Computed values

compound	symmetry	theory	remark	E_form [eV atom⁻¹]
B3As3N8	#6	DFT-PBE	doubtful	0.19